Simulation summary

Formula	Symmetry	Case	Method	Result
α-GeTe	R3m	temperature: 900, bands: hse06, carriers: electrons, doping: 19	r²SCAN's bands fitted to HSE06's (with spin-orbit coupling)	band gap of the bands used, in HSE06 with spin-orbit coupling 0.63 eV
orthorhombic MnIrO₄	Cmmm	-	r2SCAN	magnetic moment 0.35 μB per atom
rhombohedral MgHf(BO₃)₂	R3̄	temperature: 300	Boltzmann equation in r²SCAN	mean lattice thermal conductivity at 300 K by the Boltzmann equation in r2SCAN 9.24 W/(m K); lattice thermal conductivity in its worst direction at 300 K by the Boltzmann equation in r2SCAN 7.79 W/(m K); ratio of the best direction's lattice thermal conductivity to the worst's at 300 K by the Boltzmann equation in r2SCAN 1.28; mean width of the phonons, as a share of their frequency, at 300 K by the Boltzmann equation in r2SCAN 1.22 %; share of the lattice thermal conductivity that is tunnelling between modes at 300 K by the Boltzmann equation in r2SCAN 2.94 %
cubic Zr₂CN	Fd3̄m	-	r2SCAN	width of the hyperbolic range of photon energy 0.00 eV; chroma C* 24; lightness L* 52; redness a* 24; yellowness b* -4; least plasma energy over polarisations 6.27 eV